At the MACE-MPA-0 (machine-learned potential) level, a sheet of AlBN<sub>2</sub> (remark: doubtful: the cell and its end members may not have kept one structure) shows an E<sub>mix</sub> (reference: BN and AlN sheets of the same type) of 214.3 meV per atom.